Computed values

| formula | symmetry | system | method | mean nearest neighbour distances (Sn–S) [Å] | mean nearest neighbour distances (Sn–Te) [Å] |
|---|---|---|---|---|---|
| SnS₁₋ₓTeₓ (x = 0.1) | Pnma | configurationally random alloy | r2SCAN+rVV10 | 2.64 | 2.93 |